First-principles data

When Ir1 Nb1 Ru1 (P6₃/mmc, hexagonal) is calculated with HSE06, the average volume per atom is 15.1 Å^3/atom.